Calculated properties

Compound  Space group  System  Functional  Remark  Result
SnSi3  P-3m1  -1.5% biaxial strain in the (10-10) plane  PBEsol  -  E(ε) − E(0) 5.108 meV atom⁻¹; mean biaxial stress (tension positive) -2.470 GPa
PtHfSSe3  -  isolated sheet  PBE  doubtful  electron affinity χ 4.74 eV
tetragonal Ge2BC2  #139  -  r2SCAN  -  formation energy 0.95 eV atom⁻¹
NaY2ScS4  C2/m  -  r2SCAN  doubtful: the average over energy may be far from the value at the Fermi level itself, and can even change the other way  average DOS within approximately ±0.2 eV of the Fermi level 0.339 states/eV per atom